compound & symmetry & case & theory & remark & result \\
\hline
Mg3HgS4 & P-43m & (100) surface, ending in Mg (out of MgHg) over 2 S, from the bulk band edges & HSE & - & E$_{vac}$ − E$_{CBM}$ 3.04 eV \\
tetragonal barium samarium platinum oxide (BaSm$_{2}$PtO$_{5}$) & P4/mbm & vacant O site ($\mathrm{Va_{O}}$), on the 2b lattice site at 0, 0, 0.5 & r2SCAN with HSE06 band edges & further charges may be stable; 4f levels left out & charge-state transition level (+2/0) referenced to the VBM 1.76 eV; charge-state transition level (+2/0) under the CBM 2.14 eV \\